Ca$_{2}$Cd$_{3}$Cu$_{2}$ intermetallic (space group C2/m, No. 12), (001) biaxial strain, ε = +0.8%
functional: r²SCAN
longest Cd bond length in the first coordination shell: 3.433 angstrom
out-of-plane strain normal to (001): -0.767 %